DFT results

Ag [No. 225], suspended (111)-oriented film, 0.95 nm in thickness,, 4 monolayers
functional: RPBE on rescaled r2SCAN geometries
remark: not checked against measurements
per-atom excess energy E_exc vs. bulk (0 K): 0.131 eV/atom
surface excess energy based on nominal area at 0 K: 0.55 J m⁻²

Pt [Fm-3m], free-standing 0.42 nm thick (110) film, 3 atomic layers
functional: RPBE on rescaled PBEsol geometries
remark: not checked against measurements
per-atom excess energy E_exc vs. bulk (0 K): 0.783 eV/atom
surface excess energy based on nominal area at 0 K: 1.67 J m⁻²

TiSi [No. 62], suspended (001)-oriented film, 0.5 nm in thickness,, 8 atomic planes, top and bottom Si/Ti-terminated and truncated 1.13 Å above the next Si/Ti plane
functional: r²SCAN
remark: not checked against measurements
per-atom excess energy E_exc vs. bulk (0 K): 0.714 eV/atom
surface excess energy based on nominal area at 0 K: 1.94 J m⁻²

TiN [Fm-3m], free-standing 2.33 nm thick (100) film, 11 atomic layers
functional: PBEsol on rescaled r2SCAN geometries
remark: not checked against measurements
per-atom excess energy E_exc vs. bulk (0 K): 0.074 eV/atom
surface excess energy based on nominal area at 0 K: 1.47 J m⁻²

Ta [Im-3m], free-standing 3.04 nm thick (110) film, 13 atomic layers
functional: PBEsol on rescaled r2SCAN geometries
remark: not checked against measurements
per-atom excess energy E_exc vs. bulk (0 K): 0.189 eV/atom
surface excess energy based on nominal area at 0 K: 2.59 J m⁻²

CoSi [No. 198], unsupported Ø 0.81 nm nanowire with [110] axial orientation, made, wire stoichiometry Co15Si15, 30 atoms in the 1D unit cell
functional: r²SCAN
remark: not checked against measurements; magnetic here, unlike the bulk, perhaps spuriously
per-atom excess energy E_exc vs. bulk (0 K): 0.795 eV/atom
surface excess energy based on nominal area at 0 K: 2.43 J m⁻²

Mo3Al [Pm-3n], free-standing 0.19 nm thick (100) film, 1 atomic layer, both faces Al/Mo-terminated
functional: r²SCAN
remark: not checked against measurements; magnetic here, unlike the bulk, perhaps spuriously
E − E_bulk per atom (0 K, μ of excess atoms set to that of metallic Al): 2.732 eV/atom
surface energy per nominal area at 0 K (excess atoms referenced to Al metal): 2.68 J m⁻²

Ru [P63/mmc], free-standing 1.22 nm diameter [0001] nanowire, 37 atoms per repeat
functional: PBEsol on rescaled r2SCAN geometries
remark: not checked against measurements
per-atom excess energy E_exc vs. bulk (0 K): 1.036 eV/atom
surface excess energy based on nominal area at 0 K: 3.79 J m⁻²

TiSi2 [No. 70], unsupported Ø 1 nm nanowire with [001] axial orientation, made, axes chosen so that a < b < c, 48-atom Ti16Si32 repeat unit
functional: r²SCAN
remark: not checked against measurements; partly reconstructed from the ideal cut; magnetic here, unlike the bulk, perhaps spuriously
per-atom excess energy E_exc vs. bulk (0 K): 0.665 eV/atom
surface excess energy based on nominal area at 0 K: 1.91 J m⁻²

Al [Fm-3m], free-standing 2.35 nm diameter [100] nanowire, 109 atoms per repeat
functional: RPBE on rescaled r2SCAN geometries
remark: not checked against measurements
per-atom excess energy E_exc vs. bulk (0 K): 0.165 eV/atom
surface excess energy based on nominal area at 0 K: 0.94 J m⁻²

TaN [No. 187], suspended (10-10)-oriented film, 1.27 nm in thickness,, asymmetric slab of 10 atomic layers, Ta-terminated top surface
functional: PBEsol on rescaled r2SCAN geometries
remark: not checked against measurements
per-atom excess energy E_exc vs. bulk (0 K): 0.317 eV/atom
surface excess energy based on nominal area at 0 K: 3.03 J m⁻²

NbP [No. 109], suspended (100)-oriented film, 0.5 nm in thickness,, 3 monolayers
functional: PBEsol on rescaled r2SCAN geometries
remark: not checked against measurements
per-atom excess energy E_exc vs. bulk (0 K): 1.155 eV/atom
surface excess energy based on nominal area at 0 K: 2.94 J m⁻²

Al3Sc [No. 221], suspended (111)-oriented film, 3.07 nm in thickness,, 13 monolayers
functional: PBEsol on rescaled r2SCAN geometries
remark: not checked against measurements
per-atom excess energy E_exc vs. bulk (0 K): 0.096 eV/atom
surface excess energy based on nominal area at 0 K: 1.39 J m⁻²

MoP [No. 187], suspended (0001)-oriented film, 4.93 nm in thickness,, 31 atomic layers, symmetric Mo termination
functional: r²SCAN
remark: not checked against measurements
E − E_bulk per atom (0 K, μ of excess atoms set to that of metallic Mo): 0.122 eV/atom
surface energy per nominal area at 0 K (excess atoms referenced to Mo metal): 3.33 J m⁻²

WC [No. 187], suspended (0001)-oriented film, 1.85 nm in thickness,, 13 atomic layers, symmetric W termination
functional: RPBE on rescaled r2SCAN geometries
remark: not checked against measurements
E − E_bulk per atom (0 K, μ of excess atoms set to that of metallic W): 0.224 eV/atom
surface energy per nominal area at 0 K (excess atoms referenced to W metal): 3.12 J m⁻²

TaP [I41md], free-standing 0.78 nm diameter [100] nanowire, 10 atoms per repeat, as Ta5P5
functional: RPBE on rescaled r2SCAN geometries
remark: not checked against measurements
per-atom excess energy E_exc vs. bulk (0 K): 0.942 eV/atom
surface excess energy based on nominal area at 0 K: 1.83 J m⁻²

NiSi2 [Fm-3m], free-standing 2.87 nm thick (100) film, 21 atomic layers, both faces Si-terminated
functional: RPBE on rescaled r2SCAN geometries
remark: not checked against measurements
per-atom excess energy E_exc vs. bulk (0 K, extra atoms vs. diamond Si): 0.078 eV/atom
E_excess/A_nominal at 0 K (surplus atoms vs. diamond Si): 1.33 J m⁻²

Os [No. 194], suspended (0001)-oriented film, 0.86 nm in thickness,, 4 monolayers
functional: r²SCAN
remark: not checked against measurements
per-atom excess energy E_exc vs. bulk (0 K): 0.653 eV/atom
surface excess energy based on nominal area at 0 K: 3.22 J m⁻²

WSi2 [No. 139], unsupported Ø 0.57 nm nanowire with [100] axial orientation, made, wire stoichiometry W2Si4, 6 atoms in the 1D unit cell
functional: RPBE on rescaled r2SCAN geometries
remark: not checked against measurements; partly reconstructed from the ideal cut
per-atom excess energy E_exc vs. bulk (0 K): 1.355 eV/atom
surface excess energy based on nominal area at 0 K: 2.24 J m⁻²

IrSi [No. 62], unsupported Ø 0.59 nm nanowire with [001] axial orientation, made, wire stoichiometry Ir6Si6, 12 atoms in the 1D unit cell
functional: r²SCAN
remark: not checked against measurements; partly reconstructed from the ideal cut; magnetic here, unlike the bulk, perhaps spuriously
per-atom excess energy E_exc vs. bulk (0 K): 1.500 eV/atom
surface excess energy based on nominal area at 0 K: 2.49 J m⁻²

NiAl [No. 221], suspended (111)-oriented film, 0.74 nm in thickness,, 9 atomic layers, symmetric Al termination
functional: RPBE on rescaled r2SCAN geometries
remark: not checked against measurements
E − E_bulk per atom (0 K, μ of excess atoms set to that of metallic Al): 0.284 eV/atom
surface energy per nominal area at 0 K (excess atoms referenced to Al metal): 1.39 J m⁻²

Au [No. 225], suspended (100)-oriented film, 0.41 nm in thickness,, 2 monolayers
functional: RPBE on rescaled r2SCAN geometries
remark: not checked against measurements
per-atom excess energy E_exc vs. bulk (0 K): 0.387 eV/atom
surface excess energy based on nominal area at 0 K: 0.70 J m⁻²

Rh [No. 225], suspended (111)-oriented film, 1.32 nm in thickness,, 6 monolayers
functional: RPBE on rescaled r2SCAN geometries
remark: not checked against measurements
per-atom excess energy E_exc vs. bulk (0 K): 0.239 eV/atom
surface excess energy based on nominal area at 0 K: 1.79 J m⁻²

IrAl [Pm-3m], free-standing 0.98 nm diameter [110] nanowire, 24 atoms per repeat, as Al12Ir12
functional: RPBE on rescaled r2SCAN geometries
remark: not checked against measurements
per-atom excess energy E_exc vs. bulk (0 K): 0.795 eV/atom
surface excess energy based on nominal area at 0 K: 2.28 J m⁻²

TaAs [No. 109], suspended (112)-oriented film, 0.67 nm in thickness,, asymmetric slab of 6 atomic layers, Ta-terminated top surface
functional: RPBE on rescaled r2SCAN geometries
remark: not checked against measurements
per-atom excess energy E_exc vs. bulk (0 K): 0.544 eV/atom
surface excess energy based on nominal area at 0 K: 1.66 J m⁻²

W [No. 229], unsupported Ø 1.65 nm nanowire with [111] axial orientation, made, 37-atom repeat unit
functional: r²SCAN
remark: not checked against measurements
per-atom excess energy E_exc vs. bulk (0 K): 0.892 eV/atom
surface excess energy based on nominal area at 0 K: 3.70 J m⁻²

CoSi2 [No. 225], suspended (111)-oriented film, 0.82 nm in thickness,, 8 atomic planes, both surfaces truncated at the Si plane 1.53 Å above the next Si plane
functional: r²SCAN
remark: not checked against measurements
per-atom excess energy E_exc vs. bulk (0 K, extra atoms vs. diamond Si): 0.386 eV/atom
E_excess/A_nominal at 0 K (surplus atoms vs. diamond Si): 2.03 J m⁻²

NiSi [No. 62], unsupported Ø 1.19 nm nanowire with [100] axial orientation, made, wire stoichiometry Ni24Si24, 48 atoms in the 1D unit cell
functional: r²SCAN
remark: not checked against measurements
per-atom excess energy E_exc vs. bulk (0 K): 0.476 eV/atom
surface excess energy based on nominal area at 0 K: 1.91 J m⁻²

Cu [No. 225], suspended (110)-oriented film, 1.39 nm in thickness,, 11 monolayers
functional: r²SCAN
remark: not checked against measurements
per-atom excess energy E_exc vs. bulk (0 K): 0.184 eV/atom
surface excess energy based on nominal area at 0 K: 1.79 J m⁻²

Mo [No. 229], suspended (111)-oriented film, 0.46 nm in thickness,, 5 monolayers
functional: r²SCAN
remark: not checked against measurements
per-atom excess energy E_exc vs. bulk (0 K): 1.366 eV/atom
surface excess energy based on nominal area at 0 K: 3.17 J m⁻²

RhAl [No. 221], suspended (111)-oriented film, 1.12 nm in thickness,, 13 atomic layers, symmetric Al termination
functional: PBEsol on rescaled r2SCAN geometries
remark: not checked against measurements
E − E_bulk per atom (0 K, μ of excess atoms set to that of metallic Al): 0.248 eV/atom
surface energy per nominal area at 0 K (excess atoms referenced to Al metal): 1.69 J m⁻²

ZrN [No. 225], unsupported Ø 0.43 nm nanowire with [110] axial orientation, made, wire stoichiometry Zr2N2, 4 atoms in the 1D unit cell
functional: RPBE on rescaled r2SCAN geometries
remark: not checked against measurements
per-atom excess energy E_exc vs. bulk (0 K): 1.418 eV/atom
surface excess energy based on nominal area at 0 K: 2.02 J m⁻²